DFT results

[r²SCAN molecular dynamics] hydroxylated α-Al2O3(0001), with 15.3 bridging OH per nm², then modified (OH replaced by Cl: 0.7 per nm²), recoil ejection of Cl from the surface, Cl recoil perpendicular to and away from the surface, outermost site, 1 Cl–Al surface bond, cell area 1.37 nm², 0 K (remark: not checked against measurements): estimated outward kinetic energy of the ejected Cl atom after a recoil of 6.708 eV = 0.46 eV, estimated outward kinetic energy of the ejected Cl atom after a recoil of 7.72 eV = 1.48 eV